With DD-RSH-CAM, we obtain for interstitial Ar in HfO2 (Pca21) (remark: the guest may have taken a host atom's site) a shortest Ar–Hf separation, defect charge +2 of 2.44 angstrom.
Calculations on the reaction CHCHCH* + O* → CHCHC* + OH* on the Rh(211) surface with rev-vdW-DF2 (remark: this method missed its lab check) yield an energy barrier measured from the isolated adsorbed reactants of 1.06 eV.
With transition-state theory on rev-vdW-DF2//r2SCAN+rVV10, we obtain for the reaction MoCp2H2 → MoH(C5H5)2* + H* (MoCp2H2 = bis(cyclopentadienyl)dihydridomolybdenum) at a full inhibitor layer of aniline (bound by aniline → C6H6N* + ½ H2; 2.0 per nm²) on clean tungsten (110) surface (10 Pa gas pressure, 1.48 nm² cell) (remark: not checked against measurements; a spectator ligand has slipped on or left its metal; from a constrained structure, not a true saddle; with estimated vibrations) a log10 of the first-order rate constant for reaction of the adsorbed species, in s⁻¹, at 250 °C of -0.1.
Calculations on H atom transfer from adsorbed NH₃ to the Al-terminated Al₃Ta(110) surface, leaving NH₂* with optB88-vdW//rev-vdW-DF2 (remark: the same calculation in rev-vdW-DF2 missed its lab check) yield an Ea from the adsorbed reactant of 1.19 eV and a transition-state energy relative to the gas-phase reactant of 0.33 eV.
Calculations on the gas-phase reaction RhCp(C2H4)2 + NH3 → Rh(NH2)(C2H4)2 + CpH with transition-state theory on PBE0-D3(BJ) (remark: not checked against measurements; the saddle lies below the separated products; the barrier from the reactants' complex may be much higher) yield a decadic logarithm of the rate per molecule (s⁻¹) at T = 200 °C with 100 Pa of the co-reactant of -15.6, a decadic logarithm of the rate per molecule (s⁻¹) at T = 300 °C with 100 Pa of the co-reactant of -12.6 and a decadic logarithm of the rate per molecule (s⁻¹) at T = 400 °C with 100 Pa of the co-reactant of -10.4.
Calculations on the gas-phase reaction SiCl3(dmae) → SiCl3 + dmae (dmae: 2-dimethylaminoethoxo) with ωB97M(2)//PBE0-D3(BJ) (remark: not checked against measurements) yield a bond dissociation enthalpy, ΔH_298 of 500.1 kJ/mol.
Calculations on B on W's site in 2H-WS2 (P63/mmc) with DD-RSH-CAM (remark: this method missed its lab check) yield an E(−/0) - E_VBM of 0.39 eV, an E_CBM - E(−/0) of 1.23 eV, an E(2−/−) - E_VBM of 1.13 eV and an E_CBM - E(2−/−) of 0.49 eV.
With harmonic transition-state theory on rev-vdW-DF2, we obtain for the reaction Ta(N(CH3)2)5(NH2)* → Ta(N(CH3)2)5(NH)* + H* on N-terminated ε-TaN(10-11) (remark: this method missed its lab check on barriers) a 200 °C forward rate constant, log10(k/s⁻¹) of 4.4, a 300 °C forward rate constant, log10(k/s⁻¹) of 5.7, a 400 °C forward rate constant, log10(k/s⁻¹) of 6.7 and a log10 of the site-normalized backward rate constant in s⁻¹ at unit coverages, 300 °C of -5.9.
Calculations on Sc-doped tetragonal (P42/nmc) Hf₀.₅Zr₀.₅O₂ with Sc on 6.25% of cation sites and compensating vacancies on 1.56% of O sites (in-plane lattice fixed to the polar phase's (111) plane at +2% biaxial strain, most stable orientation of this phase, one Hf₁₅Zr₁₅Sc₂O₆₃ special quasirandom structure) with DFT (LDA) (remark: not checked against measurements; the tetragonal cell is distorted, and is tetragonal only on average) yield a pseudocubic short-axis length of 5.041 angstrom, a bpc (apc ≤ bpc ≤ cpc) of 5.061 angstrom and a max(apc, bpc, cpc) of 5.137 angstrom.
Calculations on H₃PO₄-mediated Al–Sb bond scission in the AlSb model cluster Al(OH)₂(H₂O)-SbH₂ in water (plus 3 explicit H2O, etchant conc. 1 M, route beginning with attachment of the incoming group to the metal) with LC-ωPBE-D3(BJ)/SMD//B3LYP-D4 (remark: this method missed its lab check; includes the metal's uptake of water; the metal may hold too few waters) yield a ΔGPC relative to isolated reactants (T = 25 °C) of -106.4 kJ/mol.
With DFT-r2SCAN, we obtain for an O atom (bonded to 2 Ga and 1 Zn; 3.20 Å from the defect) at interstitial H (charge -1; as a hydroxyl; nearest metals Ga at 2.3 Å, Zn at 2.3 Å, In at 2.6 Å, Ga at 2.8 Å and Ga at 3.0 Å) in In-Ga-Zn oxide (amorphous, 1:2:1 metal atomic ratio) (remark: not checked against measurements; a learned potential made the glass; it may ionize in a larger cell; metals trap two of the electrons, and in HSE06 such forms are almost never as stable as charge +1; without the cell's charged background, about 0.2 eV higher per unit of positive charge; with the core hole its sign may differ) an O 1s XPS binding energy shift (initial-state approximation) referenced to the mean of all O sites in the defect-free film of 0.24 eV and an O 1s binding energy shift in the initial-state approximation, relative to the same atom without the defect of 0.10 eV.
Calculations on a Ga₂S₃ monolayer (α-In₂Se₃ prototype) (subjected to +2% biaxial strain, after structural optimization of a polar input geometry, tetracoordinate metal beneath hexacoordinate metal) with r2SCAN+rVV10 (remark: not checked against measurements) yield an a of 3.665 angstrom, a thickness measured from the bottom atomic plane to the top atomic plane of 5.84 angstrom, a height of the middle anion above the metals' mean of 0.331 Å, a vertical 2D polarization (up is positive) of -13.59 pC/m, an out-of-plane electrostatic potential difference Δφ, vacuum above minus below of -1.534 V and a mean in-plane 2D stress (positive if tensile) of 2.96 N/m.